- LiMnIrH$_{6}$ [F-43m]: r²SCAN conduction-band effective mass 0.79 mₑ
- Sr$_{5}$Cu$_{3}$ [I4/mcm]: r²SCAN reflectivity (450 nm) 53 %, reflectivity (550 nm) 62 %, reflectivity (633 nm) 67 %, reflectivity (650 nm) 68 %
- Nb$_{4}$CAs$_{2}$ [Pbam]: r²SCAN color coordinate L* 78, a* value -1, CIELAB yellow-blue coordinate b* 4, CIELAB chroma C* 4
- SrAgAu$_{2}$Zn [I-4m2]: r²SCAN average Bader volume of Sr 19.0 Å³, average Bader volume of Ag 20.8 Å³, average Bader volume of Au 27.2 Å³, average Bader volume of Zn 16.5 Å³